Crystal	System	Theory	Remark	Result
Cu(111) (clean surface)	reaction HfCp(NMe2)3 → C11H22HfN3* + H* (by C-H scission; HfCp(NMe2)3 = (cyclopentadienyl)tris(dimethylamido)hafnium) at a full inhibitor layer of (dimethylamino)dimethyl(octyl)silane (bound by SiMe2(nOct)(NMe2) → SiC12H28N* + ½ H2; 1.3 per nm²), A = 1.48 nm², P = 10 Pa	transition-state theory on rev-vdW-DF2//r²SCAN+rVV10	not checked against measurements; a product has no bond to the surface, and might desorb; the inhibitors move aside, over an unknown barrier; with estimated vibrations	log10 of the reverse rate constant in s⁻¹ at 250 °C 10.3
bare TiN(100)	reaction [C4H9S]* + WOCl4 → Cl* + [C4H9S]WOCl3* at a full inhibitor layer of butanethiol (bound by BuSH → C4H9S* + ½ H2; 5.6 per nm²), less one molecule per cell,, 1.78 nm² cell, gas at 10 Pa	transition-state theory on r²SCAN+rVV10	not checked against measurements; from a constrained structure, not a true saddle; other bonds change too; the reference layer relaxed to a lower form; the top may be a constrained point on the way into the layer; with estimated vibrations	log10 of the reverse rate constant in s⁻¹ at 400 °C 3.2